Calculated properties

Compound, Symmetry, Theory, Result
CsAgNpCl6, Imma, r²SCAN+U, principal component of the electric field gradient at the cesium site 1.34 ×10²¹ V/m²; Cs quadrupolar asymmetry parameter η_Q 1; absolute value of the nuclear quadrupole coupling constant of cesium 0.111 MHz; maximum cesium nuclear quadrupole resonance (NQR) frequency 0.021 MHz; principal component of the electric field gradient at the silver site -15.9 ×10²¹ V/m²; Ag quadrupolar asymmetry parameter η_Q 0.24
Sr3Mg2In3, Immm, r²SCAN, principal component of the electric field gradient at the magnesium site 0.42 ×10²¹ V/m²; Mg quadrupolar asymmetry parameter η_Q 0.99; absolute value of the nuclear quadrupole coupling constant of magnesium 2.04 MHz; maximum magnesium nuclear quadrupole resonance (NQR) frequency 0.540 MHz
WO(P2O7), P2_1/c, r²SCAN, principal component of the electric field gradient at the tungsten site -14.2 ×10²¹ V/m²; W quadrupolar asymmetry parameter η_Q 0.29
PtRh2Te6, P-31m, r²SCAN+rVV10, principal component of the electric field gradient at the rhodium site 3.06 ×10²¹ V/m²; Rh quadrupolar asymmetry parameter η_Q 0.00; principal component of the electric field gradient at the tellurium site 14.4 ×10²¹ V/m²; Te quadrupolar asymmetry parameter η_Q 0.56